Within r2SCAN, hexagonal Sc3Cu4Si2(10-10) surface in P-62m (d_slab = 5.5 Å) is found to have a surface energy of 1.95 J/m2.
CsCl-type CsH(110) surface in Pm-3m (d_slab = 7.9 Å) was studied in r2SCAN, where its surface energy equals 0.20 J/m2.
Within optB88-vdW, monoclinic Rb2Te5(110) surface in C2/m (d_slab = 6.7 Å) (remark: doubtful: it includes the strain energy of another functional's geometry) is found to have a surface energy of 0.25 J/m2.
orthorhombic Cs2NiPo2(010) surface in Immm (d_slab = 12.6 Å) was studied in r2SCAN+rVV10 (remark: doubtful: it includes the strain energy of another functional's geometry), where its surface energy equals 0.43 J/m2.
Within PBEsol, monoclinic Sr2ZnGeN(010) surface in P2_1/m (d_slab = 3.8 Å) is found to have a surface energy of 0.70 J/m2.
Within MACE-MPA-0 (machine-learned potential), tetragonal NbNi4P2(001) surface in P4_2/mnm (d_slab = 7.0 Å) is found to have a surface energy of 2.05 J/m2.
Within r2SCAN, rhombohedral CrAlF6(11-20) surface in R-3 (d_slab = 9.9 Å) is found to have a surface energy of 1.08 J/m2.
Within PBEsol, rhombohedral Cd3ZnSTe3(11-20) surface in R3m (d_slab = 8.8 Å) is found to have a surface energy of 0.25 J/m2.
Within WC, monoclinic TlHfSe2Cl(100) surface in P2_1/m (d_slab = 8.2 Å) (remark: doubtful: it includes the strain energy of another functional's geometry) is found to have a surface energy of 0.13 J/m2.
Within HSE06, tetragonal Y5Pd4In(101) surface in P4/mmm (d_slab = 6.9 Å) (remark: doubtful: it includes the strain energy of another functional's geometry) is found to have a surface energy of 1.36 J/m2.
triclinic VO2(100) surface in P-1 (d_slab = 13.8 Å) was studied in HSE06 (remark: doubtful: it includes the strain energy of another functional's geometry), where its surface energy equals 1.06 J/m2.
Within LDA+U, trigonal BaTiV2O8(10-10) surface in P-3m1 (d_slab = 14.3 Å) (remark: doubtful: it includes the strain energy of another functional's geometry) is found to have a surface energy of 1.26 J/m2.
Within MS1, orthorhombic Ti5VIr6(001) surface in Immm (d_slab = 18.2 Å) (remark: doubtful: it includes the strain energy of another functional's geometry) is found to have a surface energy of 2.81 J/m2.
Within MEAM (force field), tetragonal ZrAg2(100) surface in I4/mmm (d_slab = 8.8 Å) is found to have a surface energy of 1.63 J/m2.
Within r2SCAN, orthorhombic ZnGaSnSb3(010) surface in Imm2 (d_slab = 8.9 Å) (remark: doubtful: it includes the strain energy of another functional's geometry) is found to have a surface energy of 0.59 J/m2.
tetragonal Co3NiCu3(100) surface in I4mm (d_slab = 3.7 Å) was studied in PBEsol, where its surface energy equals 2.45 J/m2.
wolframite-type NiWO4(110) surface (d_slab = 7.1 Å) was studied in MACE-MPA-0 (machine-learned potential) (remark: not the ground state), where its surface energy equals 0.84 J/m2.
Within r2SCAN, tetragonal Cu8Si(101) surface in I4/mmm (d_slab = 13.1 Å) is found to have a surface energy of 1.71 J/m2.
monoclinic AgBS2(001) surface in C2/c (d_slab = 4.6 Å) was studied in BEEF-vdW (remark: doubtful: it includes the strain energy of another functional's geometry), where its surface energy equals 0.25 J/m2.
The (010) surface of Ba2Au2Sn in Immm (9.6 Å film) was studied in r2SCAN+SOC (remark: doubtful: it includes the strain energy of another functional's geometry), where its surface energy equals 0.49 J/m2.
B2 PtAl(110) surface in Pm-3m (d_slab = 6.5 Å) was studied in vdW-DF-cx (remark: doubtful: it includes the strain energy of another functional's geometry), where its surface energy equals 1.36 J/m2.
Within PBEsol, monoclinic Ta9Nb2(001) surface in C2/m (d_slab = 10.9 Å) is found to have a surface energy of 3.01 J/m2.
tetragonal Zr2FeSi2(100) surface in P4/mbm (d_slab = 6.1 Å) was studied in PBEsol, where its surface energy equals 2.35 J/m2.
Within PBEsol, orthorhombic TaRh6Pt5(010) surface in Cmmm (d_slab = 5.8 Å) is found to have a surface energy of 2.40 J/m2.